Computed values

* ferroelectric Pca2_1 Hf0.5Zr0.5O2(001) film sandwiched between N-terminated TiN(111) electrodes under short-circuit conditions, 8 cation planes thick, ordered alloy, rock-salt TiN strained to fit the film, abrupt single-domain model, polarization counted from cubic fluorite, with 1/2 O added for each outermost cation at its top interface, polarized away from the top interface: r2SCAN+rVV10 (remark: not checked against measurements; an electrode reconstructed; an electrode reconstructed in the reference capacitor; includes any change in the interface's reconstruction) O insertion energy at the stoichiometric interface (μO from O2 at 0 K, no correction applied) -3.95 eV per O added
* a shorted capacitor of polar (Pca21) ZrO2 (111) between Ru(0001) electrodes, 6 cation planes thick, hcp Ru strained to fit the film, abrupt single-domain model, polarization counted from cubic fluorite, with 1 O added for each outermost cation at its top interface, polarized away from the top interface: PBEsol on r2SCAN+rVV10 geometries (remark: not checked against measurements; includes any change in the interface's reconstruction) O insertion energy at the stoichiometric interface (μO from O2 at 0 K, no correction applied) -2.25 eV per O added
* ferroelectric Pca2_1 Hf0.5Zr0.5O2(001) film sandwiched between Ta-terminated TaN(111) electrodes under short-circuit conditions, 8 cation planes thick, ordered alloy, rock-salt TaN strained to fit the film, abrupt single-domain model, polarization counted from cubic fluorite, with 1 O added for each outermost cation at its top interface, polarized away from the top interface: RPBE on r2SCAN+rVV10 geometries (remark: not checked against measurements; an electrode reconstructed in the reference capacitor; includes any change in the interface's reconstruction) O insertion energy at the stoichiometric interface (μO from O2 at 0 K, no correction applied) -4.01 eV per O added